{"formula": "Si_2Ge≡Ge• dangling bond with added H, near the SiO2/relaxed Si0.5Ge0.5(001) interface", "case": "0.6 Å into the Si0.5Ge0.5 from interface 2", "xc": "HSE06", "remark": "one site in one model; a lower structure may be missing; this method missed its lab check", "binding energy (positive if bound) relative to interstitial H 8.6 Å into the Si0.5Ge0.5 (Fermi level at the VBM of Si0.5Ge0.5) [eV]": 2.02, "binding energy (positive if bound) relative to interstitial H 8.6 Å into the Si0.5Ge0.5 (Fermi level at mid-gap of Si0.5Ge0.5) [eV]": 2.29, "binding energy (positive if bound) relative to interstitial H 8.6 Å into the Si0.5Ge0.5 (Fermi level at the CBM of Si0.5Ge0.5) [eV]": 1.38}